Simulation summary

compound, case, theory, remark, net spin moment (charge state +2) [μB], "length of the Ge atom's shortest bond, to N (charge state +2) [Å]", intrinsic atomic orbital (IAO) charge of the Ge atom (charge state +2) [e]
Ge-for-Ga substitution at a Ga dangling bond with three N back-bonds near the interface of Si3N4 on polar GaN surfaces, "0.6 Å deep in GaN, interface 1, Ga-face (0001) GaN/Si3N4", HSE06 hybrid DFT, one site in one model, 0.00, 1.808, 1.29